Simulation summary

fluorinated bixbyite In₂O₃(111) with 3.4 bridging F per nm², recoil ejection of F from the surface, outward normal impulse on the fluorine atom, bound to the surface via 3 indium neighbors and recessed 0.32 Å from the highest atom, 1.78 nm² simulation cell at 0 K | PBEsol on r2SCAN geometries (remark: not checked against measurements) | unrelaxed binding energy of F (cost of removal as a neutral atom, all atoms fixed) 5.62 eV
HBr-modified Si(100) (5.1 HBr nm⁻² added to the bare p(2×2) buckled-dimer surface), recoil ejection of H from the surface, H bonded to 1 surface Si atom and 1.07 Å lower than the highest atom, initial velocity along the outward normal, 1.18 nm² supercell, T = 0 K | PBEsol on r2SCAN geometries (remark: the same calculation in r2SCAN missed its lab check on differences between elements' cohesive energies) | unrelaxed binding energy of H (cost of removal as a neutral atom, all atoms fixed) 3.61 eV
isolated h-BN monolayer, recoil ejection of B from the surface, outward normal impulse on an outermost boron atom bound to the surface via 3 nitrogen neighbors, 4.06 nm² simulation cell at 0 K | r2SCAN+rVV10 on r2SCAN geometries (remark: not checked against measurements) | unrelaxed binding energy of B (cost of removal as a neutral atom, all atoms fixed) 16.97 eV
aluminum (111) (clean starting surface, added oxygen coverage 3.6 nm⁻²), recoil ejection of O from the surface, outward normal impulse on an outermost oxygen atom bound to the surface via 3 aluminum neighbors, 0.83 nm² simulation cell at 0 K | RPBE on r2SCAN geometries (remark: the same calculation in r2SCAN missed its lab check on differences between elements' cohesive energies) | unrelaxed binding energy of O (cost of removal as a neutral atom, all atoms fixed) 7.29 eV
restructured form of amorphous HfO₂ with F, recoil ejection of O from the surface, outward normal impulse on the oxygen atom, bound to the surface via 3 hafnium neighbors and recessed 3.15 Å from the highest atom, 1.19 nm² simulation cell at 0 K | HSE06 on r2SCAN geometries (remark: not checked against measurements; a learned potential made the glass) | unrelaxed binding energy of O (cost of removal as a neutral atom, all atoms fixed) 9.27 eV
α-quartz SiO2(10-10) with 7.6 vicinal silanols per nm², recoil ejection of O from the surface, outward normal impulse on the oxygen atom, bound to the surface via 2 silicon neighbors and recessed 1.12 Å from the highest atom, 1.31 nm² simulation cell at 0 K | PBEsol on r2SCAN geometries (remark: not checked against measurements) | unrelaxed binding energy of O (cost of removal as a neutral atom, all atoms fixed) 9.64 eV
initially bare Mo(110), then modified (added F: 3.6 per nm²), recoil ejection of Mo from the surface, kick along the outward normal to the Mo atom, which has 10 Mo-Mo and 1 Mo-F bonds to the surface and lies 1.43 Å below the highest atom, 0.84 nm² cell at 0 K | RPBE on r2SCAN geometries (remark: the same calculation in r2SCAN missed its lab check on differences between elements' cohesive energies) | unrelaxed binding energy of Mo (cost of removal as a neutral atom, all atoms fixed) 6.81 eV
copper (110) (clean starting surface, added bromine coverage 2.8 nm⁻²), recoil ejection of Br from the surface, outward normal impulse on an outermost bromine atom bound to the surface via 2 copper neighbors, 0.72 nm² simulation cell at 0 K | r2SCAN+rVV10 on r2SCAN geometries (remark: the same calculation in r2SCAN missed its lab check on differences between elements' cohesive energies) | unrelaxed binding energy of Br (cost of removal as a neutral atom, all atoms fixed) 3.60 eV
bare NiSi(010), in the setting Pnma, whose b is the shortest axis, recoil ejection of Si from the surface, kick along the outward normal to the Si atom, which has 4 Si-Ni and 1 Si-Si bonds to the surface and lies 0.01 Å below the highest atom, 1.13 nm² cell at 0 K | PBEsol on r2SCAN geometries (remark: not checked against measurements) | unrelaxed binding energy of Si (cost of removal as a neutral atom, all atoms fixed) 6.63 eV
HCl-modified Ge(100) (1.6 HCl nm⁻² added to the bare p(2×2) buckled-dimer surface), recoil ejection of H from the surface, H bonded to 1 surface Ge atom and 0.51 Å lower than the highest atom, initial velocity along the outward normal, 1.28 nm² supercell, T = 0 K | RPBE on r2SCAN geometries (remark: the same calculation in r2SCAN missed its lab check on differences between elements' cohesive energies) | unrelaxed binding energy of H (cost of removal as a neutral atom, all atoms fixed) 2.92 eV
initially bare TiN(100), then modified (added F: 16.8 per nm²), recoil ejection of TiF from the surface, kick along the outward normal to the group TiF as a whole, which has 5 Ti-N bonds to the surface and whose Ti lies 1.80 Å below the highest atom, 0.71 nm² cell at 0 K | r2SCAN+rVV10 on r2SCAN geometries (remark: not checked against measurements) | unrelaxed removal energy of neutral TiF (all atoms fixed) 8.91 eV
tungsten (110) (clean starting surface, added hydrogen coverage 21.2 nm⁻²), recoil ejection of W from the surface, out-of-plane outward kick to W, surface bonds 10 W-W and 4 W-H, 1.21 Å below the highest atom, 0.85 nm² cell, T 0 K | PBEsol on r2SCAN geometries (remark: the same calculation in r2SCAN missed its lab check on differences between elements' cohesive energies; the free atom's calculated spin isn't the real one's) | unrelaxed binding energy of W (cost of removal as a neutral atom, all atoms fixed) 13.11 eV